Simulation summary

According to DFT (PBEsol), WFePtNi (P4mm) has a magnetic moment of 0.83 μ_B/atom.

According to DFT (r2SCAN), MoV3O8 (C2/m) (-1.5% biaxial strain in the (001) plane) has a magnetic moment of 0.42 μ_B/atom.

At the DFT (PBE) level, Y₂Fe₂O₃S₃ (P-4m2) shows a magnetic moment of 0.43 μ_B/atom.

According to DFT (PBE), MnFe₂Co₃Ni₆ (Pmm2) has a magnetic moment of 1.37 μ_B/atom.

At the DFT (PBE) level, MnFePtCo (Pmmm) shows a magnetic moment of 0.00 μ_B/atom.

At the hybrid DFT (HSE06) level, chromium(III) selenide (Cr₂Se₃) (R-3) shows a magnetic moment of 0.00 μ_B/atom.

At the LDA+U level, CuMnO₂ (P-1) (10 GPa) shows a magnetic moment of 0.00 μ_B/atom.

At the DFT (PBE) level, Ca₃Mg₂Ni₁₃ (R-3m) shows a magnetic moment of 0.18 μ_B/atom.

At the revPBE level, WTi₂CrN₄ (P-3m1) (remark: not the ground state) shows a magnetic moment of 0.26 μ_B/atom.

At the DFT (r2SCAN) level, hexagonal cesium chromium trichloride (P6₃/mmc) (magnetic ordering: ferromagnetic) shows a magnetic moment of 0.80 μ_B/atom.

At the LAK level, CrZr₄NbN₆ (P-3m1) (in the CrTi₄NbN₆ lattice) shows a magnetic moment of 0.16 μ_B/atom.

At the HSEsol level, a 2D form of VNbS₄ shows a magnetic moment of 0.33 μ_B/atom.

According to DFT (PBEsol), awaruite (Ni₃Fe) has a magnetic moment of 1.17 μ_B/atom. In the lab, Ni3Fe (Pm-3m) shows a saturation moment per atom of 1.2 μB (Cu3Au type, ordered, approximate).

At the DFT (PBE) level, PdNi (P-3m1) shows a magnetic moment of 0.50 μ_B/atom.

According to DFT (PBE), Mn2Nb4Si5 (Ibam) has a magnetic moment of 0.00 μ_B/atom.

At the PBE+U level, Ba4Co2Cr2O9 (Fmm2) shows a magnetic moment of 0.00 μ_B/atom.

At the r2SCAN+rVV10 level, WReS₃Te (P3m1) shows a magnetic moment of 0.12 μ_B/atom.

According to DFT (PBEsol), MnFe₅ (P-3m1) ((0001) plane strained biaxially by +0.75%) has a magnetic moment of 1.91 μ_B/atom.

According to DFT (PBE), Tc₄Mn₃B₃ (Cmc2₁) has a magnetic moment of 0.00 μ_B/atom.

At the rev-vdW-DF2 level, VSeTe (P-6m2) shows a magnetic moment of 0.27 μ_B/atom.

At the DFT (r2SCAN) level, Li2Cr3TeO8 (P63mc) shows a magnetic moment of 0.57 μ_B/atom.

At the DFT (PBEsol) level, RuMn3O8 (Pm) (+1.6% uniaxial strain along [100], other dimensions held) (remark: not the ground state; doubtful) shows a magnetic moment of 0.58 μ_B/atom.

At the DFT (r2SCAN) level, CoPtNi2 (Pmmm) shows a magnetic moment of 0.95 μ_B/atom.

At the DFT (PBEsol) level, Cu2MnGaSe4 (I-4) (-1.6% biaxial strain in the (001) plane) shows a magnetic moment of 0.50 μ_B/atom.

At the DFT (LDA) level, beta-titanium tribromide (+3.6% (0001) biaxial strain, out-of-plane dimension fixed) shows a magnetic moment of 0.05 μ_B/atom.

According to PBE+U, Rb₂MnV₄O₁₃ (I4mm) has a magnetic moment of 0.15 μ_B/atom.

At the RPBE level, Fe₂PtNi (C2/m) shows a magnetic moment of 1.64 μ_B/atom.

At the DFT (r2SCAN) level, B2 SiCo shows a magnetic moment of 0.46 μ_B/atom.

At the DFT (PBE) level, CuMn2O3 (I4/mmm) shows a magnetic moment of 1.50 μ_B/atom.

At the B3LYP level, CoZnTe₂ (P-4m2) ((001) plane strained biaxially by +1.5%) shows a magnetic moment of 0.00 μ_B/atom.

According to DFT (PBE), a 2D form of Sn₂CrWTe₆ (in the Ge₂CrWTe₆ lattice) has a magnetic moment of 0.27 μ_B/atom.

At the rVV10 level, VSnTe₄ (P2/m) (shear strain of +1.5% between the [100] and [010] directions) shows a magnetic moment of 0.00 μ_B/atom.